| Formula | Symmetry | Method | Atomic volume [A^3/atom] |
|---|---|---|---|
| BaSe₂S | Cc | r2SCAN+rVV10 | 32.7 |
| C₇H₃Br₂N | C2/m | r2SCAN+rVV10 | 14.0 |
| CsBiTeO6 | P312 | r2SCAN meta-GGA | 19.3 |
| IrFe₂Ba₃O₉ | P-3m1 | r2SCAN+U | 13.2 |
| Am₆UO₁₂ | R-3 | r2SCAN meta-GGA | 15.1 |
| YbHAt | P4/nmm | r2SCAN+rVV10 | 24.0 |
| RuCa₂LiO₆ | P2₁/c | r2SCAN meta-GGA | 11.2 |
| MgHgPtO4 | Imma | r2SCAN meta-GGA | 12.5 |
| KAgAlF6 | C2 | r2SCAN meta-GGA | 15.7 |
| YPd6Zn5 | Cmmm | r2SCAN meta-GGA | 15.1 |
| Zn2Ga | I4/mmm | r2SCAN meta-GGA | 16.0 |
| Sr2ZrVO6 | Pnma | r2SCAN+U | 12.8 |